First-principles data

With harmonic transition-state theory on r2SCAN+rVV10//rev-vdW-DF2, we obtain for SiH<sub>3</sub>CH<sub>3</sub>_ads → CH<sub>3</sub>_ads + SiH<sub>3</sub>_ads on ScSi(010) (Sc/Si-term., c < a < b) (remark: the same calculation in rev-vdW-DF2 missed its lab check on barriers) a 200 °C forward rate constant, log10(k/s⁻¹) of 6.7, a 300 °C forward rate constant, log10(k/s⁻¹) of 7.9, a 400 °C forward rate constant, log10(k/s⁻¹) of 8.7 and a reactive sticking coefficient at 300 °C (log10) of 0.0.

Calculations on the reaction BH* → B* + H* (decomposition of an adsorbed fragment; the group's H moves to a surface Si atom that is two bonds from its site) bridging the two atoms of one dimer (Si and Si) on otherwise clean Si(001)-2×1 (2.36 nm² cell) with r2SCAN+rVV10 yield a H–Si distance for the bond formed in the reaction, in the product of 1.49 angstrom.

With PBE0-D3(BJ), we obtain for the gas-phase reaction Rh(iPr-amd)(chd) + NH3 → Rh(NH2)(chd) + HiPr-amd (chd: 1,3-cyclohexadiene, iPr-amd: N,N'-diisopropylacetamidinato) (remark: not checked against measurements) a ΔrH(298 K) of 105.9 kJ mol⁻¹ and an entropy of reaction, ΔS<sub>rxn</sub> (T = 298 K, P = 1 bar) of 48 J/(mol K).

Calculations on the gas-phase reaction B2H6 → 2 BH3 with ωB97M-V//PBE0-D3(BJ) in PySCF (remark: not checked against measurements) yield a dissociation enthalpy (T = 298 K) of 165.2 kJ mol⁻¹.